First-principles data

r²SCAN predicts that ScZr2AgN (P4/mmm) has a Sc–N nearest-neighbor distance of 2.20 angstrom, a Zr–N nearest-neighbor distance of 2.23 angstrom and a Zr–Ag nearest-neighbor distance of 3.14 angstrom.

r²SCAN gives Fe6NiPt5 (Immm) a Fe–Pt nearest-neighbor distance of 2.59 angstrom and a Fe–Ni nearest-neighbor distance of 2.63 angstrom.

r²SCAN gives Y2Fe5Si4 (Fmmm) a Fe–Si nearest-neighbor distance of 2.27 angstrom and an Y–Si nearest-neighbor distance of 3.01 angstrom.

r2SCAN+rVV10 gives La6CuTe2 (P-62m) a La–Cu nearest-neighbor distance of 2.98 angstrom and a La–Te nearest-neighbor distance of 3.34 angstrom.

r²SCAN predicts that La3Zn2Al7 (R-3m) has a Zn–Al nearest-neighbor distance of 2.65 angstrom, a shortest Al–Al bond length of 2.80 angstrom, a La–Al nearest-neighbor distance of 3.28 angstrom and a La–Zn nearest-neighbor distance of 3.29 angstrom.

r2SCAN+rVV10 predicts that ZrGeTe3Se (Cmc21) has a Te–Se nearest-neighbor distance of 2.55 angstrom, a Ge–Te nearest-neighbor distance of 2.67 angstrom and a Zr–Se nearest-neighbor distance of 2.76 angstrom.

r2SCAN+rVV10 gives Ra3SrTe4 (Cmmm) a Sr–Te nearest-neighbor distance of 3.44 angstrom and a Ra–Te nearest-neighbor distance of 3.54 angstrom.

r2SCAN+rVV10 predicts that Cs2AgPdCl5 (P4/mmm) has a Pd–Cl nearest-neighbor distance of 2.32 angstrom, an Ag–Cl nearest-neighbor distance of 2.48 angstrom and a Cs–Cl nearest-neighbor distance of 3.57 angstrom.